DFT results

Within r2SCAN+SOC, the (001) facet of Nb4Ru5Ir (P-1) (12.2 Å film) is found to have a calculated bandgap of 0.00 eV.